Computed values

Mg5Sc3 in Cmmm, neutral Sc vacancy (14-fold site), 32-atom cell by AM05 → electronic density of states near the Fermi level (within about 0.4 eV) 0.926 states/eV per atom
IrPt2CuAl8 in C222, No. 21, point defect V_Pt[0] (next to 8 Al and 2 Ir), supercell of 36 atoms by r2SCAN+SOC → electronic density of states near the Fermi level (within about 0.4 eV) 0.376 states/eV per atom
Mo3VTe8 in Imm2, No. 44, point defect Mo_Te[0] (site 3 of 4), supercell of 24 atoms by v2-sregTM → electronic density of states near the Fermi level (within about 0.4 eV) 0.471 states/eV per atom, near-E_F spin polarization -10.19 %, net spin magnetisation per cell 1.739 μ_B, max. atomic spin moment m_s 0.919 μ_B
CaY2HfAs4 in P2/m, No. 10, point defect V_Y[0] (site 1 of 2), supercell of 32 atoms by r2SCAN+SOC → electronic density of states near the Fermi level (within about 0.4 eV) 0.287 states/eV per atom
Au3Cu in Pm-3m, Al substituting for Cu, 1 in 8 by HSE06 hybrid DFT → electronic density of states near the Fermi level (within about 0.4 eV) 0.251 states/eV per atom
NbSi7C8 in P-4m2 by r2SCAN+SOC → electronic density of states near the Fermi level (within about 0.4 eV) 0.263 states/eV per atom
La3Pd2Ni7 in C2/m, No. 12, point defect Co_Pd, substituted fraction x = 1/6 by DFT (PBEsol) → electronic density of states near the Fermi level (within about 0.4 eV) 0.833 states/eV per atom, near-E_F spin polarization -13.39 %, net spin magnetisation per cell 1.984 μ_B, max. atomic spin moment m_s 1.128 μ_B
Ni2AuSn4 in R-3m, No. 166, point defect Pd_Au, substituted fraction x = 1/4 by optB88-vdW → electronic density of states near the Fermi level (within about 0.4 eV) 0.376 states/eV per atom